First-principles data

## the reaction CH2NH2* → CH2NH* + H* on Cu(111)
harmonic transition-state theory on RPBE//rev-vdW-DF2 results
log10 kf(200 °C) in s⁻¹: 7.3
log10 kf(300 °C) in s⁻¹: 8.7
log10 kf(400 °C) in s⁻¹: 9.6
log10(k_rev/s⁻¹) at 300 °C, per site at unit coverages: 6.9

## reaction Ru(acac)3* + H* → Ru(acac)2* + Hacac* on Ru(10-11), Hacac: acetylacetone (enol), acac: acetylacetonate
harmonic transition-state theory on RPBE//rev-vdW-DF2 results
remark: close to its periodic image, so may depend on the cell's size; the saddle is only one stage's, and another may be higher; the barrier may be far too high, as the path may not begin at the reactant's lowest pose; DFT didn't follow the whole path
log10 of the forward rate constant in s⁻¹ at 200 °C, per site at unit coverages: -2.3
log10 of the forward rate constant in s⁻¹ at 300 °C, per site at unit coverages: 0.5
log10 of the forward rate constant in s⁻¹ at 400 °C, per site at unit coverages: 2.5
log10(k_rev/s⁻¹) at 300 °C, per site at unit coverages: 3.9